Simulation summary

With r²SCAN ΔSCF on r²SCAN+rVV10 geometries, we obtain for a surface Hf atom (bonded to 5 O, and to O of the adsorbate; 1.4 Å below the adsorbate-free surface's top heavy atom) beside reacted atomic O (turned into H2NO (with NH2 from the slab, on Hf)) on aminated monoclinic HfO2(001), with 3.8 bridging NH2 and 3.8 bridging OH per nm² (coverage 0.95 per nm²) (remark: its lab check passed, but had no case like this; the surface is metastable, as it has a lower form; its calibration, in a metal, may not carry over; other products may be lower; less sure for a transition metal in a compound) a binding energy Eb of the hafnium 4f7/2 level with respect to the vacuum level of the surface without adsorbates (calibrated to one measured line) of 20.65 eV.